Computed values

| Formula | Space group | Case | Functional | Result |
|---|---|---|---|---|
| tetragonal As2 La1 Pd4 | P42/mnm, #136 | (2 1 0) face | r2SCAN | surface formation energy 1.18 J m-2 |
| monoclinic Li1 O8 Ti4 V1 | C2/m, #12 | - | r²SCAN+U | formation energy -2.93 eV per atom |
| Th2Zn2Te | R-3m | (0001) surface | r2SCAN | r²SCAN adsorption energy E_ads of molecularly adsorbed H2 -0.19 eV |
| orthorhombic Cu5 Pd5 Sm2 | Cmmm, #65 | (1 3 1) face | r2SCAN | surface formation energy 1.48 J m-2 |